First-principles data

Within DFT-HSE06, the GaPd<sub>2</sub>Y(1 0 0) surface [Pnma] (d<sub>slab</sub> = 3.6 Å) is found to have a calculated E<sub>gap</sub> of 0.0 eV.
the AlTi<sub>2</sub>(10-10) surface [P6<sub>3</sub>/mmc] (d<sub>slab</sub> = 15.6 Å) was studied in r²SCAN+rVV10, where its surface formation energy equals 2.6 J/m².
MnFe6Pt2Ni [P4mm] was studied in DFT-r2SCAN, where its density of states within about 0.4 eV of the Fermi energy equals 0.687 states/eV per atom, its spin polarization near the Fermi level equals -11.67 % and its maximum spin magnetic moment on a single atom equals 3.158 μ_B.
Manganese substituting for titanium (site 1 of 3) in Co<sub>3</sub>Ti<sub>5</sub> [P4/mmm] (on 1 of 20 sublattice sites) was studied in DFT-r2SCAN (remark: doubtful), where its density of states within about 0.4 eV of the Fermi energy equals 0.741 states/eV per atom, its spin polarization near the Fermi level equals 16.63 %, its total magnetization of the cell equals 11.09 μ_B and its maximum spin magnetic moment on a single atom equals 3.609 μ_B.
Within DFT-r2SCAN, the PdFe<sub>4</sub>Hf<sub>5</sub>(1 0 1) surface [P4/mmm] (d<sub>slab</sub> = 9.1 Å) is found to have an average nearest-neighbor distance of 2.578 angstrom, a height difference between the highest and lowest nuclei in the film of 8.098 angstrom and a shortest interatomic contact of 2.442 angstrom.
Within HSE12, Al<sub>5</sub>NiPt<sub>2</sub>Co<sub>2</sub> [Amm2] is found to have a calculated E<sub>gap</sub> of 0.0 eV.
Within HSEsol, RbGaHf2O6 [P4/mmm] is found to have a calculated largest energy gap near the Fermi level of 3.217 eV and a calculated energy of the lowest unoccupied state relative to the highest occupied state of 3.217 eV.
Within DFT-PBEsol, Co<sub>2</sub>Fe<sub>3</sub>Mn [Cmmm] is found to have a polycrystalline longitudinal elastic wave velocity v<sub>l</sub> of 6.550 km/s, a transverse acoustic velocity v<sub>T</sub> in polycrystalline form of 3.552 km/s and a Debye temperature from elastic constants of 530.9 K.